DFT results

Task: estimate the DFT-r2SCAN result for ordered Cd0.6Zn0.4Se0.2Te0.8 (#44).
Answer: CBM effective mass 0.10 m_0

Task: estimate the DFT-PBEsol result for ordered Sc0.25Ga0.5Al0.25N (#6).
Answer: CBM effective mass 0.28 m_0

Task: estimate the HISS result for a nanosheet of tin monoselenide (#11) (4-layer) (remark: doubtful: the cells may differ in a second way, such as a distortion that only some of them made, so their differences needn't come from the stated change).
Answer: CBM effective mass 0.15 m_0

Q: What does DFT-PBEsol give for the sodium indium bromide Na4InBr5 (#87)?
A: The CBM effective mass is 0.42 m_0.